{"compound": "cubic NaBa₄B₃N₆", "space_group": "Im3̄m, No. 229", "method": "r²SCAN", "band gap E_g neglecting spin-orbit coupling (r2SCAN) [eV]": 2.58}
{"compound": "tetragonal SrPt₃Ge", "space_group": "I4mm, No. 107", "method": "r²SCAN", "calculated electronic band gap [eV]": 0.00}